* (100) ordered In0.75Ga0.25P surface (P-43m): DFT-r2SCAN surface energy 1.03 J m⁻²